Calculated properties

Formula; Space group; System; Functional; Remark; Result
Zr2N; P42/mnm, tetragonal; -; AM05; -; density of states within about 0.2 eV of the Fermi level 0.514 states/eV per atom
KMnP; P4/nmm, tetragonal; at 4 GPa; DFT-PBE; not the ground state; change in volume -25.18 %
Cu6FeGeS8; F-43m, cubic; at 5 GPa; PET-OMat-S (machine-learned potential); -; volume 17 Å³ per atom
CuO; P42/mmc, tetragonal; +0.75% uniaxial strain along [001]; DFT-PBE; -; "density of states within about 0.2 eV of the Fermi level 0.569 states/eV per atom; mean Fermi velocity 2.894 10⁵ m/s; energy relative to the unstrained cell 0.429 meV/atom; uniaxial stress, positive in tension 1.707 GPa"
TiMo3CN3; P3m1; -; MS2; -; density of states within about 0.2 eV of the Fermi level 0.311 states/eV per atom
Ag5AuIn2; C222, orthorhombic; +1.6% uniaxial strain along [010], other dimensions held; DFT-PBEsol; doubtful: the k-mesh, or the interpolation on it, may be too coarse; density of states within about 0.2 eV of the Fermi level 0.295 states/eV per atom
MoFeGa2Ge2; P-4m2; +1.6% uniaxial strain along [100]; DFT (LDA); -; volume 15 Å³ per atom
Cu2Mn2AsP; P4mm, tetragonal; -; DFT-r2SCAN; not the ground state; net magnetic moment 1.0 μB per atom
RbKCl2; P4/mmm; -1.6% uniaxial strain along [001]; PBE+SOC; -; "energy relative to the unstrained cell 1.069 meV/atom; uniaxial stress, positive in tension -0.730 GPa"
W4Mo3; Fmm2, orthorhombic; -; PET-MAD-S 1.6 (machine-learned potential); -; bulk modulus 210 GPa
Sn2BiTaO6; Pmm2, orthorhombic; -; rev-vdW-DF2; doubtful; hole mass (harmonic mean over directions) 2.097 m_e
SnSrTi2O6; Amm2, orthorhombic; -; DFT-r2SCAN; -; mean electron effective mass 0.90 electron masses